First-principles data

Crystal & Space group & Theory & Result \\
\hline
Ti2NbTe & P4/mmm & r2SCAN & elastic constant (C11) 221 GPa; elastic constant (C12) 96.2 GPa; elastic constant (C13) 70.5 GPa; elastic constant (C33) 289 GPa; elastic constant (C44) 57.8 GPa; elastic constant (C66) 70.9 GPa \\
C₁₀H₁₀Cl₆N₂O₂U & P1̄ & r2SCAN+rVV10 & elastic constant (C44) 11.9 GPa; elastic constant (C55) 2.6 GPa; elastic constant (C66) 6.6 GPa; elastic constant (C14) -3.2 GPa; elastic constant (C15) 0.3 GPa; elastic constant (C16) 2.0 GPa \\
Ba6Sb2PN & P21/c & r2SCAN+rVV10 & elastic constant (C44) 18.5 GPa; elastic constant (C55) 16.3 GPa; elastic constant (C66) 16.9 GPa; elastic constant (C15) 1.3 GPa; elastic constant (C25) 1.8 GPa; elastic constant (C35) -3.6 GPa \\
TcAcSrN₄ & P2₁/m & r2SCAN & elastic constant (C46) -12.4 GPa \\
PtRhNbTa & Pmmm & r2SCAN & elastic constant (C11) 328 GPa; elastic constant (C12) 251 GPa; elastic constant (C13) 171 GPa; elastic constant (C22) 327 GPa; elastic constant (C23) 169 GPa; elastic constant (C33) 447 GPa \\
CsSbBrF₃ & P1̄ & r2SCAN & elastic constant (C11) 21.3 GPa; elastic constant (C12) 9.9 GPa; elastic constant (C13) 11.3 GPa; elastic constant (C22) 23.5 GPa; elastic constant (C23) 11.6 GPa; elastic constant (C33) 31.7 GPa \\
VTiInF₆ & C2/c & r2SCAN+U & elastic constant (C11) 63.6 GPa; elastic constant (C12) 40.1 GPa; elastic constant (C13) 25.5 GPa; elastic constant (C22) 69.8 GPa; elastic constant (C23) 27.0 GPa; elastic constant (C33) 34.1 GPa \\
RhCdF₆ & R3̄ & r2SCAN & elastic constant (C15) 5.5 GPa \\
Pt4Cu & I4/m & r2SCAN & elastic constant (C16) -10.8 GPa \\
RhRu₂ & Cmcm & r2SCAN & elastic constant (C44) 136 GPa; elastic constant (C55) 133 GPa; elastic constant (C66) 172 GPa \\
Y3Mg3ZnAl2 & P-62m & r2SCAN & elastic constant (C11) 93.4 GPa; elastic constant (C12) 26.5 GPa; elastic constant (C13) 54.9 GPa; elastic constant (C33) 76.5 GPa; elastic constant (C44) 61.7 GPa \\
Ir₃MnCa₂Ge₄ & P4̄m2 & r2SCAN & elastic constant (C11) 148 GPa; elastic constant (C12) 99.5 GPa; elastic constant (C13) 112 GPa; elastic constant (C33) 185 GPa; elastic constant (C44) 48.0 GPa; elastic constant (C66) 37.4 GPa \\
Ba3SrIrO6 & R-3c & r2SCAN & elastic constant (C11) 147 GPa; elastic constant (C12) 74.3 GPa; elastic constant (C13) 62.0 GPa; elastic constant (C33) 194 GPa; elastic constant (C44) 48.3 GPa; elastic constant (C14) 2.2 GPa \\
Al₄Zn₂Sr₃ & C2/m & r2SCAN & elastic constant (C11) 76.5 GPa; elastic constant (C12) 24.1 GPa; elastic constant (C13) 20.3 GPa; elastic constant (C22) 104 GPa; elastic constant (C23) 17.3 GPa; elastic constant (C33) 78.6 GPa \\
BiPd₂La & Pmmn & r2SCAN & elastic constant (C44) 0.1 GPa; elastic constant (C55) 23.6 GPa; elastic constant (C66) 22.8 GPa \\
Nd2AlGe6 & C2/m & r2SCAN & elastic constant (C46) 0.3 GPa \\